reaction Ru(Me-amd)2(CO)2* → Ru(Me-amd)2(CO)* + CO* on Al-terminated RuAl(100) precovered with 1.9 Me-amd per nm², 1.61 nm² cell, Me-amd: N,N'-dimethylacetamidinate by RPBE//rev-vdW-DF2 (remark: any barrier to entering the layer is left out; DFT didn't follow the whole path) -> transition-state energy referenced to the vapour-phase reactant 2.66 eV
substrate-free SnO2 film (tetragonal rutile, P42/mnm) with (110) orientation and 4 layers of cations, (2×1) surface cell of 43 Å², 2 NH3 adsorbed per side by one-shot HSE06 on r2SCAN+rVV10 orbitals and geometries (remark: this method missed its lab check; sensitive to the arrangement of H; the k-mesh can miss a band edge) -> average bulk-referenced IP of the two surfaces 6.46 eV
solid Cu2O (Pn-3m), etch reaction 1/2 Cu2O(s) + HCl(g) + pyridine(g) → CuCl(py)(g) + 0.5 H2O(g) (py = pyridine) by r2SCAN+rVV10 -> overall reaction energy per atom removed -0.33 eV
Si(110), with one F on each top Si atom, etch step Cl2(g) → Cl (on a further Si and its neighbour Si) + Cl (on the site's own Si), with the surface's Si-Si parted (the first reaction of Cl2 near the Si-Si chain bond of (*Si)(*SiF)2SiF), 1.25 nm² cell by HSE06-D3(BJ)//r2SCAN+rVV10 (remark: not checked against measurements) -> binding energy of the reactant to the surface (negative if bound) -0.22 eV, E(product) − E(separated reactants) -0.86 eV
cubic GaP (gallium(III) phosphide) (F-43m, No. 216), interstitial H at the core of the 30° Shockley partial dislocation with P core atoms, Burgers vector 1/6⟨112⟩, line along ⟨110⟩, glide plane (111), core structure: glide set, with its core atoms paired along the line, one defect per 15.4 Å of line by dielectric-dependent r2SCAN hybrid on r2SCAN geometries (remark: the same calculation in r2SCAN missed its lab check in Si; includes the potential of a charged line, which depends on the cell) -> E_b to the dislocation (E_b > 0 attractive), E_F at midgap, q_core = -1, q_bulk = +1 1.93 eV
fluorinated rutile TiO2(110), with 5.2 terminal F and 5.2 bridging F per nm², etch step *TiF2 + *O + HF(g) + H2O(g) → *TiF2-F + *O-H + H2O(g) (HF splitting its H-F bond over TiF2 and O, with H2O as the proton's relay), at a site where one Ti atom starts bonded to O at 1.86, O at 1.90, O at 1.90, O at 2.02, F at 1.97, F at 1.97 Å, 1.15 nm² cell by ωB97M-V//r2SCAN+rVV10 (remark: not checked against measurements; sensitive to the slab's thickness; the product is barely a minimum; the surface is metastable, as it has a lower form) -> energy of the adsorbed product state with respect to the separated reactants -0.03 eV
orthorhombic PbZrO3 (PZO) (Pbam, No. 55), Ga atom occupying a Zr lattice site (GaZr), chemical potentials referenced to the elemental phases by r2SCAN with HSE06 band edges (remark: not checked against measurements) -> formation energy with the Fermi level at midgap 5.52 eV, thermodynamically stable charge state at E_F = E_VBM + E_g/2 -1 e
a-SiO2 with F coverage of 4.1 nm⁻², Zr atom (bonded to 4 Cl, and to F of the surface) of intact adsorbed ZrCl4, areal coverage of 0.69 per square nanometer by r2SCAN on r2SCAN+rVV10 geometries (remark: one small patch, and a learned potential made the glass; the surface is metastable, as it has a lower form) -> ground-state partial charge on Zr from Bader analysis 2.35 e, Bader charge of Zr with the core hole (hole charge included) 2.28 e, number of electrons gained by the adsorbate on core-hole formation from Bader analysis, which overestimates the charge transfer 0.06
(110)-stacked superlattice of perovskite-structured BaTiO3 and BaSnO3, 3 and 1 cation planes in turn, stress-free, space group Pmm2, pseudocubic axes a ≤ b by GGA-PBEsol (remark: the same calculation in r2SCAN+rVV10 missed its lab check; the cell is polar, so this may be a frozen ferroelectric's response) -> soft phonon frequency for polarization along a 74 1/cm, soft phonon frequency for polarization along b 74 1/cm, soft phonon frequency for polarization along c 139 1/cm, ratio of the soft-mode dielectric strength to the ionic permittivity along a 0.30, soft-mode fraction of the ionic dielectric constant along b 0.30, soft-mode share of the c-axis lattice permittivity 0.19
amorphous In-Ga-Zn oxide (In:Ga:Zn = 2:3:1), Ga atom (bonded to 5 O; 2.82 Å from the defect) at an O vacancy with one H 2.9 Å away (charge -1; as H on metal; the missing O was bonded to 1 In and 2 Ga; the metals nearest to the vacant site are Ga at 1.4 Å, Ga at 1.6 Å, In at 2.2 Å, Ga at 2.8 Å and Ga at 3.5 Å) by LAK on r2SCAN geometries (remark: such values missed their lab check; a learned potential made the glass; metals trap two of the electrons, and in HSE06 such forms are almost never as stable as charge +1) -> ⁷¹Ga NMR quadrupolar coupling parameter C_Q -16.1 MHz
amorphous phase of In-Ga-Zn-O with 10:1:1 cation stoichiometry, In atom (bonded to 6 O; 3.88 Å from the defect) at interstitial H (charge -1; as H on metal; nearest metals In at 1.7 Å, In at 2.0 Å, In at 3.1 Å, In at 3.5 Å and Ga at 3.7 Å) by r2SCAN meta-GGA (remark: not checked against measurements; a learned potential made the glass; usually not the lowest form at this charge; without the cell's charged background, about 0.2 eV higher per unit of positive charge; with the core hole its sign may differ) -> initial-state In 1s core-level binding energy shift relative to the In average in the defect-free film 0.69 eV, defect-induced initial-state shift in the In 1s binding energy of the same atom -0.07 eV
amorphous phase of In-Ga-Zn-O with 1:4:1 cation stoichiometry, O atom (bonded to 2 In and 1 Ga at 1.94 to 2.12 Å), pristine, quenched model 5 by HSE06 on r2SCAN geometries (remark: such values missed their lab check; a learned potential made the glass) -> NQCC C_Q for ¹⁷O 3.90 MHz
the reaction SiH(CH3)3* → SiH(CH3)2* + CH3* on Ir(111) precovered with 1.9 hfac per nm², 1.61 nm² cell, hfac: hexafluoroacetylacetonate by harmonic transition-state theory on RPBE//rev-vdW-DF2 (remark: the barrier may be too high, as the path starts above the reactants' lowest state; may be too fast, as any rise to the separated fragments isn't counted; further bonds break past the saddle; the reactant is unbound in this method, so this means little) -> log₁₀ of the forward rate constant k_f (s⁻¹) at 200 °C -1.8, log₁₀ of the forward rate constant k_f (s⁻¹) at 300 °C 1.0, log₁₀ of the forward rate constant k_f (s⁻¹) at 400 °C 3.0
one N atom on free-standing monolayer h-BN with a four-atom hole (one N and its three neighbours) whose 6 rim atoms are replaced by O, at the TS for diffusion through the layer by rev-vdW-DF2 on r2SCAN+rVV10 geometries (remark: changing places with one of the sheet's atoms may be far easier) -> M_tot (spin) 3 μB
non-crystalline Ga-Zn oxide of metal composition Ga:Zn = 1:2, Ga atom (bonded to 4 O; 3.68 Å from the defect) at an O vacancy (charge +2; the missing O was bonded to 1 Ga and 3 Zn; nearest metals Zn at 2.3 Å, Zn at 2.8 Å, Zn at 3.3 Å, Zn at 3.3 Å and Zn at 3.6 Å) by HSE06 on r2SCAN geometries (remark: such values missed their lab check; a learned potential made the glass; includes a lasting rearrangement of the glass) -> ⁷¹Ga NMR quadrupolar coupling parameter C_Q -21.8 MHz
reaction Si2H6* → 2 SiH3* on Ni/Si-terminated NiSi(111) precovered with 1.9 (EtCp) per nm², simulation cell of 1.54 nm² in the surface plane by rev-vdW-DF2 (remark: not checked against measurements) -> Δ_rE for separately adsorbed species -1.37 eV
non-crystalline In-Ga oxide of metal composition In:Ga = 2:1, metal with a share of the trapped electrons at an O vacancy (charge 0) by HSE06 ΔSCF on r2SCAN geometries (remark: not checked against measurements; a learned potential made the glass; some sites may ionize in a larger cell; some sites aren't minima in HSE06; some sites include a lasting rearrangement of the glass) -> Ga 2p XPS binding-energy shift from the element's average in the defect-free film (mean over 16 Ga-occupied sites) -0.44 eV, lower end of the range of Ga 2p binding-energy shifts ΔE_b at 16 Ga sites (zero at the Ga mean of the film without defects) -0.98 eV, ΔBE(Ga 2p) relative to the Ga mean in the defect-free film (max of 16 Ga sites) 0.10 eV, Ga 2p ΔBE spread (1σ over the 16 selected sites that are Ga) 0.28 eV, Ga 2p ⟨ΔE_b⟩ over the 12 sites with bonds to 3 O (zero at the mean Ga binding energy of the film without defects) -0.44 eV, Ga 2p ⟨ΔE_b⟩ over the 4 sites with bonds to 4 O (zero at the mean Ga binding energy of the film without defects) -0.44 eV
breaking of the Zr-O bond in a cluster model of ZrO2, Zr(OH)3-OZr(OH)3, on reaction with HF2⁻ in the aqueous phase, 2 additional explicit H₂O, etchant at 1 mol L⁻¹, path starting with binding of the new group at the metal center by r2SCAN-D4/SMD//B3LYP-D4 (remark: this method missed its lab check; includes the metal's uptake of water; the metal may hold too few waters; forms with a further bridge, which can be much lower, were left out) -> ΔG of the reactant complex vs. separated reactants (25 °C) -34.6 kJ/mol, ΔG_TS1 relative to the sum of the isolated reactants (Zr–F bond making, T = 25 °C) -24.9 kJ/mol, ΔG(INT1) at 25 °C relative to separated reactants (scissile bond intact, incoming non-water ligand coordinated to the metal) -84.1 kJ/mol, G(TS2) − ΣG(isolated reactants) for the Zr–F bond-forming step at 25 °C -71.5 kJ/mol, Gibbs free energy change at 25 °C from the separated reactants to the second intermediate, with the bond intact and a new non-water ligand on the metal center -132.3 kJ/mol, ΔG(separated reactants → H-transfer TS3) at 25 °C -82.1 kJ/mol
surface reaction Al(C2H5)(ads) + H(ads) → Al(ads) + C2H6(ads) on Al-terminated Ni2Al3(10-11) by harmonic transition-state theory on RPBE//rev-vdW-DF2 -> lg(k_f/s⁻¹) at 200 °C, site-normalised, unit coverages -5.1, lg(k_f/s⁻¹) at 300 °C, site-normalised, unit coverages -1.9, lg(k_f/s⁻¹) at 400 °C, site-normalised, unit coverages 0.3, common logarithm of the rate constant of the back reaction in s⁻¹ per site, at 300 °C and unit coverages -1.3
bare (0001)-oriented Ru, band of the C-C stretch of CH bonded to two C and two Ru (mixed with the Ru-C stretch of C bonded to two C and four Ru; bend of CH bonded to two C and two Ru; the lower in wavenumber of 2 such; one mode per cell) at the reacting site after the step RuCp2 → C10H9Ru* + H* (RuCp2 dissociates at a C-H bond of a ring), lateral cell size 1.0 nm² by rev-vdW-DF2 (remark: not checked against measurements; the product may have lower forms) -> IR intensity per cell with the field normal to the surface 0.4 km/mol
bare ZrN(100) following bromine adsorption, 4.8 × 10¹⁴ cm⁻² Br added, lateral cell area of 0.84 nm² by r2SCAN+rVV10 (remark: from a provisional projection) -> baseline mean ICOHP per surviving Zr–N back bond, prior to modification, surface Zr that goes on to bond 1 added Br -3.69 eV, average Zr-N back-bond ICOHP after surface modification (unbroken bonds, surface Zr with 1 added Br) -3.30 eV
amorphous In-Ga-Zn oxide (In:Ga:Zn = 5:1:6), O atom (bonded to 2 In, 1 Ga and 1 Zn; 3.47 Å from the defect) at an O vacancy (charge 0; the missing O was bonded to 2 In and 1 Ga; nearest metals In at 1.6 Å, Ga at 1.7 Å, In at 2.4 Å, Zn at 3.3 Å and In at 3.6 Å) by r2SCAN meta-GGA (remark: such values missed their lab check; a learned potential made the glass; it may ionize in a larger cell) -> NQCC C_Q for ¹⁷O 1.83 MHz, EFG tensor asymmetry 0.89
inward hopping of O at the Si termination of tetragonal WSi2(112), O coverage 4.8 nm⁻² (4 per cell), least strongly bound atom, lowest-energy subsurface site at depth ≤ 2.15 Å → lowest-energy site at depth 2.15–4.3 Å, others stay on the surface by RPBE + harmonic transition-state theory on rescaled rev-vdW-DF2 geometries and vibrations (remark: not checked against measurements; a lower route may have been missed) -> log₁₀ k (T = 200 °C, k in s⁻¹) -13.8, log₁₀ k (T = 300 °C, k in s⁻¹) -9.1, log₁₀ k (T = 400 °C, k in s⁻¹) -5.8
a bilayer of PtSSe (Se-Pt-S from the bottom) on SnS2 midway between AbC AbC and AbC BcA stacking, sites lettered from the bottom, anions in capitals, strained to a common lattice by HSE06-D3(BJ) on r2SCAN+rVV10 geometries (remark: not checked against measurements; sensitive to the layer spacing, which this method didn't relax) -> E − E(AbC AbC) 27.31 meV per unit cell
H-Ge(111) surface with each top Ge atom singly terminated, etch step (*Ge)SiH(OH)2 + HCl(g) → *GeH + SiHCl(OH)2(g) (HCl breaking the last Si-Ge back bond), periodic slab with a lateral area of 1.25 nm² by r2SCAN+rVV10 -> zero-point contribution to the activation barrier measured from the adsorbed reactant -0.06 eV, ΔE_ZPE of the transition state vs. separated reactants 0.01 eV, zero-point energy correction to the adsorption energy prior to reaction 0.06 eV, zero-point energy correction to the reaction energy from separated reactants to separated products 0.04 eV
gas-phase dissociation La(NMe2)2(OH)⁻ → La(NMe2)(OH) + NMe2⁻ by ωB97M-V//ωB97X-D3(BJ) (remark: not checked against measurements) -> energy of dissociation at 0 K 3.19 eV
AlN (aluminum nitride), Tc atom occupying an Al lattice site (TcAl), charge -1, spin 5/2, about C3v symmetry, nucleus: Al with 4 N at 1.84 to 1.91 Å, 3.12 Å from the atom with the most spin, mean of 6 alike by r2SCAN on HSE06 geometries -> quadrupole coupling constant C_Q(²⁷Al) -4.19 MHz, net spin within the atom's Voronoi cell 0.031 electrons
amorphous phase of In-Ga-Zn-O with 4:1:1 cation stoichiometry, In atom (bonded to 5 O at 2.07 to 2.33 Å), pristine, quenched model 7 by HSE06 on r2SCAN geometries (remark: such values missed their lab check, which had only other elements; a learned potential made the glass) -> ¹¹⁵In quadrupolar coupling constant C_Q 84 MHz
Ge(001) with an overlayer of HfO2, Ge atom (bonded to 3 Ge at 2.46 to 2.51 Å; 0.0 Å from the defect's centre; 0.4 Å into the Ge from the interface) at a Ge dangling bond (backed by three Ge) (charge 0; spin moment 1 μB; 0.4 Å into the Ge from the interface) in a stack by HSE06 hybrid DFT (remark: one small model of the interface; includes a wider rearrangement of the stack) -> IAO partial charge on Ge in the ground state 0.10 e
glassy In2O3, O atom (neighbours In at 2.03 Å (which has 4 O), In at 2.13 Å (6 O), In at 2.15 Å (5 O)), melt-quench model no. 7, without defects, 1 eV smearing, energy calibration from the experimental ZnO peak position by r2SCAN with a full core hole (remark: not checked against measurements; a learned potential made the glass) -> X-ray absorption cross-section σ at O K-edge peak 1 of 3 0.99 Mb, O K-edge absorption cross section at the 2nd of 3 peaks 0.69 Mb, O K-edge absorption cross section at the 3rd of 3 peaks 0.38 Mb
B-tantala, Pt atom occupying a Ta lattice site (PtTa) by r2SCAN with HSE06 band edges (remark: spin-orbit coupling matters here, and is left out; less sure for a partly filled d or f shell; an unsure finite-size correction; the host's gap is unsure) -> (−3/−5) charge transition level above the VBM 4.30 eV, (−3/−5) charge transition level below the CBM 0.44 eV
the gas-phase silylation Ir(cod)Cp + SiH4 → Ir(SiH3)(cod) + CpH, cod: 1,5-cyclooctadiene by transition-state theory with Eckart tunneling on PW6B95-D3(BJ)//ωB97X-D3(BJ) (remark: not checked against measurements; in ωB97M-V at 300 °C it's limited by the products' separation, so only an upper bound; a lower saddle may exist) -> log10 of the high-pressure-limit rate constant (cm³ molecule⁻¹ s⁻¹) at 100 °C -34.3, log10 of the high-pressure-limit rate constant (cm³ molecule⁻¹ s⁻¹) at 200 °C -28.7, log10 of the high-pressure-limit rate constant (cm³ molecule⁻¹ s⁻¹) at 300 °C -25.8, log10 of the high-pressure-limit rate constant (cm³ molecule⁻¹ s⁻¹) at 400 °C -23.9